Calculated properties

Within SG4, CsRb2LiF4 in Imm2 is found to have a calculated E$_{gap}$ of 5.25 eV.
Pb3CdSTe3 in R3m was studied in PET-MAD-S 1.6 (machine-learned potential), where its mean atomic volume equals 31.1 Å³ per atom.
Sc$_4$PSe$_3$ in Pm$\bar{3}$m (ε$_{biax}$ = +1% in the (111) plane) was studied in TM (remark: doubtful), where its near-Fermi-level density of states (DOS, window half-width ≈ 0.2 eV) equals 0.477 states/eV per atom.
Within PBEsol, GeSnSSe in Cm is found to have a conduction-band effective mass of 0.21 m_0.